Within r2SCAN, Ir2As2TeSe [P21] is found to have a hole effective mass m_h* harmonically averaged over directions of 0.414 m0, a highest Γ-point phonon frequency of the simulation cell of 267.2 cm⁻¹ and an enthalpy of mixing ΔH_mix from the P213 end members IrAsTe and IrAsSe of 27.40 meV atom⁻¹.

Within MACE-MPA-0 (machine-learned potential), tetragonal ordered Sr₁.₅Ca₀.₅SO [P4/mmm] is found to have a volume of 22.3 Å^3/atom.

monoclinic ordered HgSnAs₁.₅Sb₀.₅ [C2] was studied in BEEF-vdW, where its electronic density of states near the Fermi level (within about 0.2 eV) equals 0.069 states/eV per atom.

Within GFN1-xTB (tight binding), 3R-MoSe₂ [R3m] (remark: doubtful: it relaxed to a cell whose proportions differ from the given one's by over 8%) is found to have a lowest optical phonon frequency at Γ (imaginary shown as negative) of 131.2 cm⁻¹.

rhombohedral Zr₂ZnN [R3̄m] was studied in HSE12s, where its electronic density of states near the Fermi level (within about 0.2 eV) equals 0.375 states/eV per atom and its mean magnitude of the group velocity on the Fermi surface equals 4.919 10⁵ m/s.

Within WC, tetragonal Rh₅Cd [P4/mmm] (-1.2% uniaxial deformation along [110]) is found to have a theoretical bandgap of 0.00 eV.

trigonal LaMgAg₂In₂ [P3̄m1] (lattice parameters set to SrMgAg₂In₂ values) was studied in r2SCAN, where its theoretical bandgap equals 0.00 eV.

trigonal ordered HfSe₁.₅S₀.₅ [P3̄m1] was studied in rVV10, where its formation enthalpy equals -1.38 eV/atom.

Within PBEsol, trigonal SrSc₂ZrO₆ [P3̄m1] is found to have a stiffness matrix element C33 of 254.4 GPa, a stiffness matrix element C44 of 49.22 GPa, a Poisson's ratio from the Hill-averaged bulk and shear moduli of 0.347, a longitudinal wave velocity of the polycrystalline aggregate of 6.972 km/s, a polycrystalline transverse sound velocity of 3.372 km/s and a Debye characteristic temperature from elastic data of 474.1 K.

ZrGaAl [P4/nmm] was studied in PBEsol, where its basal-plane ρλ equals 19.19 10⁻¹⁶ Ω m², its (ρλ)_c equals 14.58 10⁻¹⁶ Ω m², its Poisson's ratio from the Hill-averaged bulk and shear moduli equals 0.272, its longitudinal wave velocity of the polycrystalline aggregate equals 5.759 km/s, its polycrystalline transverse sound velocity equals 3.224 km/s and its Debye characteristic temperature from elastic data equals 411.1 K.

In experiments on CuGaSe2 (I-42d), the formation enthalpy is -316.6 kJ/mol. CuAu-ordered CuGaSe₂ was studied in LAK (remark: doubtful: it includes the strain energy of another functional's geometry), where its formation enthalpy equals -0.60 eV/atom.

tetragonal BaFe₂C₂ [I4/mmm] was studied in revTPSS (remark: doubtful: it includes the strain energy of another functional's geometry), where its formation enthalpy equals -0.07 eV/atom.

rhombohedral Ba₄N₂HI [R3̄m] was studied in r²SCANh, where its theoretical bandgap equals 1.95 eV.

Within rVV10, trigonal TiP₂O₆F₂ [P3̄m1] is found to have a volume of 13.0 Å^3/atom.

Within PBEsol, triclinic Ca₂Sb₂O₇ [P1̄] is found to have a formation enthalpy of -2.04 eV/atom.

Within PBEsol, trigonal RbNaCdF₆ [P312] is found to have a stiffness matrix element C44 of 10.33 GPa, a Poisson's ratio from the Hill-averaged bulk and shear moduli of 0.336, a longitudinal wave velocity of the polycrystalline aggregate of 3.006 km/s, a polycrystalline transverse sound velocity of 1.494 km/s and a Debye characteristic temperature from elastic data of 187.0 K.

Within optB88-vdW, rhombohedral Sn₄PbSi₃ [R3m] is found to have an electronic density of states near the Fermi level (within about 0.2 eV) of 0.141 states/eV per atom.

Within LDA, tetragonal AlB₄P₄Sb [I4̄] is found to have a theoretical minimum vertical band gap of 1.655 eV.

tetragonal K₂Ca₂BiAs [P4mm] (ε_biax = +1.5% in the (001) plane, all other strains zero) was studied in HSE06, where its theoretical minimum vertical band gap equals 1.594 eV.

monoclinic C₂F₆S [P2₁/m] (under an applied pressure of 2 GPa) was studied in HSE06+D3(BJ) (remark: without LO-TO splitting), where its highest Γ-point phonon frequency equals 1890 cm⁻¹.

trigonal SrPbV₂O₈ [P3̄] was studied in PET-OMat-S (machine-learned potential) (remark: without LO-TO splitting), where its highest Γ-point phonon frequency equals 940 cm⁻¹.

Within TPSS, trigonal ordered HfS₁.₅Te₀.₅ [P3m1] (remark: doubtful: it includes the strain energy of another functional's geometry) is found to have a formation enthalpy of -1.40 eV/atom.

monoclinic Sn₃Ge₃S₂Se₂Te₂ [Cm] was studied in PBEsol, where its mean bond length at the Ge site for 3-fold coordination equals 2.703 angstrom and its mean bond length at the Sn site for 3-fold coordination equals 2.859 angstrom.

Within rev-vdW-DF2, rhombohedral CaHgI₂ [R3̄m] (ε_biax = +4.5% in the (112̄0) plane, all other strains zero) is found to have a strain-induced change in total energy of 10.16 meV atom⁻¹ and a mean in-plane normal stress in the tension-positive convention of 0.754 GPa.